First-principles data

crystal; space group; method; result
SrRuIrB2; I-4m2; r²SCAN; "Sr 4d partial density of states at the Fermi level per eV per Sr atom 0.28; Ru 4d partial density of states at the Fermi level per eV per Ru atom 0.46; Ir 5d partial density of states at the Fermi level per eV per Ir atom 0.28; B 2p partial density of states at the Fermi level per eV per B atom 0.18"
ScPdZn2; Cmcm; r²SCAN; "absorption cross section per particle volume (C_abs/V) for a small sphere immersed in water, 400 to 700 nm 21 μm²/μm³; absorption cross section per particle volume (C_abs/V) for a small sphere immersed in water, 700 to 1350 nm 4.8 μm²/μm³"
Tl2Co(H2P2O7)2·2H2O; P-1; r2SCAN+U; "EFG Vzz (Tl) -7.56 ×10²¹ V/m²; Tl-site field-gradient asymmetry parameter 0.36; EFG Vzz (Co) 9.38 ×10²¹ V/m²; Co-site field-gradient asymmetry parameter 0.72; magnitude of e²qQ/h at the Co site 95.3 MHz; maximum cobalt nuclear quadrupole resonance (NQR) frequency 19.3 MHz"
Ca3(SO4)3·2H2O; C2; r2SCAN shifted to the HSE06 gap; "long-wavelength limit of the optical refractive index n∞ 1.61; high-frequency dielectric constant 2.59; n(589 nm) 1.62; birefringence Δn at long wavelengths 0.024; Δn(589 nm) 0.025; constringence 81"
VO(SO4)·6H2O; P-1; r2SCAN+U+rVV10; "H–O nearest-neighbor distance 0.97 Å; S–O nearest-neighbor distance 1.47 Å; V–O nearest-neighbor distance 1.60 Å"
Sc2In3Al; Cmmm; r²SCAN; "real part of the dielectric function at 633 nm -2.6; imaginary part of the dielectric function at 633 nm 26"
Sr3NiRh2O9; P-3m1; r2SCAN+U; bulk elastic modulus 161 GPa
Hg2PuO5; C2/c; r²SCAN; "Hg 5d PDOS per atom integrated over occupied states 9.8; DOS-weighted average of E − E_VBM over occupied Hg 5d states -5.66 eV; Pu 6d PDOS per atom integrated over occupied states 1.6; DOS-weighted average of E − E_VBM over occupied Pu 6d states -4.03 eV; Pu 5f PDOS per atom integrated over occupied states 4.9; DOS-weighted average of E − E_VBM over occupied Pu 5f states -1.76 eV"
CaLaGa3O7; P21; r²SCAN; "average Bader volume of Ca 13.1 Å³; average Bader volume of La 18.6 Å³; average Bader volume of Ga 8.8 Å³; average Bader volume of O 15.5 Å³"
LaCuAs2; P4/nmm; r²SCAN; volume per atom 20.9 Å^3/atom
Co3FeS4; P-43m; r²SCAN; volume per atom 18.1 Å^3/atom
Y4Rh3Pd; P4/mmm; r²SCAN; "ħω_p 4.63 eV; vF,rms 5.72 ×10⁵ m/s; electrical resistivity times electron MFP 14.8 ×10⁻¹⁶ Ω m²; ωp,min 4.53 eV; largest principal value of ωp 4.83 eV; ρλ product along the best axis 13.3 ×10⁻¹⁶ Ω m²"
Pt12Ga3Sn; P4/mmm; r²SCAN; "mean Bader charge on platinum atoms -0.35 e; mean Bader charge on gallium atoms 0.99 e; mean Bader charge on tin atoms 1.24 e"
ScZn2Al; Ama2; r²SCAN; "Sc 3d PDOS per atom integrated over occupied states 2.4; mean energy of the filled scandium 3d states measured from the Fermi level -1.73 eV; Zn 3d PDOS per atom integrated over occupied states 9.9; mean energy of the filled zinc 3d states measured from the Fermi level -7.52 eV; Al 3p PDOS per atom integrated over occupied states 2.8; mean energy of the filled aluminum 3p states measured from the Fermi level -3.39 eV"
MnGa4Al; I4/mcm; r²SCAN; "Al 3p PDOS per atom integrated over occupied states 2.1; mean energy of the filled aluminum 3p states measured from the Fermi level -4.27 eV"
CoHf6Cl15; Im-3m; r²SCAN; "Co–Hf nearest-neighbor distance 2.41 Å; Hf–Cl nearest-neighbor distance 2.53 Å"